antipolar Pbca Hf₀.₅Zr₀.₅O₂ (010) slab in vacuum (6 cation layers), indexing cell: 10.0 × 5.2 × 5.1 Å, cation order: alternating Hf/Zr planes, HF coverage: 2 per 51 Å² cell on each face by LDA on r2SCAN+rVV10 geometries (remark: not checked against measurements; sensitive to the arrangement of H) -> absolute vacuum-level difference between the two surfaces 0.06 eV